First-principles data

PET-OMAD-S (machine-learned potential) run on Li6Ba4TaNbN8 [C2] finished: K0 = 65 GPa